Simulation summary

O diffusion along the Σ3(111)[1-10] symmetric tilt GB in fcc Al by PBEsol (remark: the same calculation in r2SCAN missed its lab check) => segregation energy relative to the most stable site in bulk Al (negative = favourable) 0.00 eV